Computed values

Calculations on the reaction Mo(PhEt)2 → Mo(PhEt)* + PhEt (Mo(PhEt)2 = bis(ethylbenzene)molybdenum) on α-cristobalite SiO2(101) slab terminated by single silanols at a coverage of 4.9 nm⁻² (slab cell with a surface area of 1.63 nm²) with rev-vdW-DF2//r2SCAN+rVV10 (remark: not checked against measurements) yield a ΔE_rxn (separated reactants → separated products) of 2.36 eV.

Calculations on the reaction [CHO2]* + HfCl4 → Cl* + [CHO2]HfCl3* at a full inhibitor layer of HCOOH (bound by HCOOH + OH* → CHO2* + H2O; 6.7 per nm²) on amorphous HfO2 with 6.7 OH per 100 Å² of surface (slab cell with a surface area of 1.19 nm²) with HSE06-D3(BJ)//r2SCAN+rVV10 (remark: not checked against measurements; in the adsorbed product the ligand only bridges to the surface; one patch of a glass that a learned potential made) yield an energy of the adsorbed products relative to the separated reactants of -1.19 eV.

Calculations on the reaction Mo(CO)6 → Mo(CO)5* + CO* at a full inhibitor layer of butanoic acid (bound by nPrCOOH → C4H7O2* + ½ H2; 5.6 per nm²), less one molecule per cell, on TiN(100) (clean surface) (slab cell with a surface area of 1.78 nm²) with optB88-vdW//r2SCAN+rVV10 (remark: not checked against measurements; a product has no bond to the surface, and might desorb) yield an energy of the adsorbed products relative to the separated reactants of 0.50 eV.

Calculations on the reaction HfCp(NMe2)3 → C11H22HfN3* + H* (by C-H scission; HfCp(NMe2)3 = (cyclopentadienyl)tris(dimethylamido)hafnium) at a full inhibitor layer of benzenethiol (bound by PhSH → C6H5S* + ½ H2; 1.9 per nm²), less one molecule per cell, on clean ruthenium (0001) surface (slab cell with a surface area of 1.57 nm²) with r2SCAN+rVV10 (remark: not checked against measurements; the inhibitors move aside, over an unknown barrier) yield an energy of the adsorbed products relative to the separated reactants of -2.46 eV.

With optB88-vdW//r2SCAN+rVV10, we obtain for the reaction HfCp(OMe)3 → Hf(C5H5)(OMe)2* + OMe* (HfCp(OMe)3 = (cyclopentadienyl)trimethoxohafnium) at a full inhibitor layer of acetylacetone (enol) (bound by Hacac → C5H7O2* + ½ H2; 2.7 per nm²) on bare Cu(111) (1.48 nm² cell) (remark: not checked against measurements; a product has no bond to the surface, and might desorb; the inhibitors move aside, over an unknown barrier) an energy of the adsorbed products relative to the separated reactants of -0.99 eV.

With rev-vdW-DF2//r2SCAN+rVV10, we obtain for the reaction N-H* + MoO2Cl2 → N-MoO2Cl* + HCl on Si(100)-(2×1), with one NH2 and one H on each dimer, and every NH2 on the same side of the row (1.18 nm² cell) (remark: not checked against measurements; the adsorbed by-product has given its proton to another atom) an energy of the adsorbed products relative to the separated reactants of -0.86 eV and a desorption energy of the gaseous by-product of 0.85 eV.

With optB88-vdW//r2SCAN+rVV10, we obtain for the reaction C5H14NSi* + H2 → SiMe3(NMe2) + H* at a full inhibitor layer of (dimethylamino)trimethylsilane (bound by SiMe3(NMe2) → SiC5H14N* + ½ H2; 2.0 per nm²) on clean tungsten (110) surface (slab cell with a surface area of 1.48 nm²) (remark: r2SCAN+rVV10 missed its lab check on layers' densities and losses) an energy of the adsorbed products relative to the separated reactants of -0.49 eV, a ΔE_rxn (separated reactants → separated products) of 0.57 eV and a desorption energy of the gaseous by-product of 1.07 eV.

Calculations on the reaction MoF6 → MoF4* + F* + F* at a full inhibitor layer of butanal (bound by butanal → C4H7O* + ½ H2; 5.9 per nm²) on clean molybdenum (110) surface (slab cell with a surface area of 1.54 nm²) with optB88-vdW//r2SCAN+rVV10 (remark: not checked against measurements; the inhibitors move aside, over an unknown barrier) yield an energy of the adsorbed products relative to the separated reactants of -2.54 eV.

Calculations on the reaction MoO2Cl2 → MoO2Cl2* (between the inhibitors) at a full inhibitor layer of butanethiol (bound by BuSH → C4H9S* + H*; 4.4 per nm²), less one molecule per cell, on clean (010) surface of orthorhombic NiSi (Pnma, b < a and b < c) (slab cell with a surface area of 1.13 nm²) with rev-vdW-DF2//r2SCAN+rVV10 (remark: not checked against measurements; other bonds change too; the reference layer relaxed to a lower form; the slab has a lower form) yield an energy of the adsorbed products relative to the separated reactants of -1.93 eV.

Calculations on the reaction Mo(C6H6)(C6H6·H)* + H2 → MoH(C6H6)* + C6H6·H2 on β-Si3N4(0001) with 6.0 OH and 6.0 NH per nm², carrying the product of O-H* + Mo(C6H6)2 → O-Mo(C6H6)(C6H6·H)* (slab cell with a surface area of 1.50 nm²) with rev-vdW-DF2//r2SCAN+rVV10 (remark: not checked against measurements; the slab has a lower form) yield an energy of the adsorbed products relative to the separated reactants of 0.36 eV, a ΔE_rxn (separated reactants → separated products) of 0.72 eV and a desorption energy of the gaseous by-product of 0.36 eV.

Calculations on the reaction C3H9Si* + H2O → C3H10OSi + H* at a full inhibitor layer of (dimethylamino)trimethylsilane (bound by SiMe3(NMe2) + H* → SiC3H9* + C2H7N; 2.5 per nm²) on disordered RuO2 layer on Ru(0001), with 3.8 OH per nm² (a model of ruthenium's native oxide) (1.57 nm² cell) with optB88-vdW//r2SCAN+rVV10 (remark: r2SCAN+rVV10 missed its lab check on layers' densities and losses; its electronic state is in doubt; one patch of a glass that a learned potential made) yield an energy of the adsorbed products relative to the separated reactants of -0.13 eV, a ΔE_rxn (separated reactants → separated products) of 0.78 eV and a desorption energy of the gaseous by-product of 0.92 eV.

With ωB97M-V//r2SCAN+rVV10, we obtain for the reaction Ge-H* + AsH3 → Ge-AsH2* + H2 on H-terminated Ge(100)-(2×1), one H per surface dimer atom (slab cell with a surface area of 1.28 nm²) (remark: not checked against measurements) an energy of the adsorbed products relative to the separated reactants of -0.53 eV, a ΔE_rxn (separated reactants → separated products) of -0.45 eV and a desorption energy of the gaseous by-product of 0.08 eV.

With optB88-vdW//r2SCAN+rVV10, we obtain for the reaction Hf(NEtMe)4 → C12H31HfN4* + H* (by C-H scission; Hf(NEtMe)4 = tetrakis(ethylmethylamido)hafnium) on clean cobalt (0001) surface (slab cell with a surface area of 1.47 nm²) (remark: not checked against measurements) an energy of the adsorbed products relative to the separated reactants, with surface annealing of -2.33 eV.

With r2SCAN+rVV10, we obtain for the reaction Si-H* + PH2(tBu) → Si-PH(tBu)* + H2 (PH2(tBu) = (tert-butyl)phosphine) on Si0.5Ge0.5(100)-(2×1), with one H on each dimer atom (1.22 nm² cell) (remark: not checked against measurements; one random arrangement of the alloy) a ΔE_rxn (separated reactants → separated products) of -0.37 eV.

With r2SCAN+rVV10, we obtain for the reaction O-H* + Ru(tmm)(CO)3 → O-Ru(CO)3(tmm·H)* (Ru(tmm)(CO)3 = tricarbonyl(trimethylenemethane)ruthenium) at a full inhibitor layer of pyridine (bound by pyridine → C5H4N* + H*; 2.0 per nm²) on model native oxide of Mo: a-MoO3, 4.1 OH nm⁻² (slab cell with a surface area of 1.46 nm²) (remark: not checked against measurements; a structure isn't fully relaxed; its electronic state is in doubt; one patch of a glass that a learned potential made) an energy of the adsorbed products relative to the separated reactants of -0.84 eV.

With r2SCAN+rVV10, we obtain for the reaction Ru(tmm)(CO)3 → C7H5O3Ru* + H* (by C-H scission, and then H2O leaves to the gas; Ru(tmm)(CO)3 = tricarbonyl(trimethylenemethane)ruthenium) at a full inhibitor layer of 3-hexyne (bound by hexyne + H* → C6H11*; 2.8 per nm²), less one molecule per cell, on wurtzite CoO(0001) with 5.7 bridging OH per nm² (a model of cobalt's native oxide) (1.40 nm² cell) (remark: not checked against measurements) an energy of the adsorbed products relative to the separated reactants of 0.04 eV and a ΔE_rxn (separated reactants → separated products) of 0.87 eV.

Calculations on the reaction [C2H3O2]* + HfCl4 → Cl* + [C2H3O2]HfCl3* at a full inhibitor layer of acetic acid (bound by AcOH → C2H3O2* + ½ H2; 5.2 per nm²) on pristine cubic TaN(100), distorted (slab cell with a surface area of 1.54 nm²) with optB88-vdW//r2SCAN+rVV10 (remark: not checked against measurements; in the adsorbed product the ligand only bridges to the surface; the ideal slab's distortion is peculiar to this cell) yield an energy of the adsorbed products relative to the separated reactants of -0.93 eV.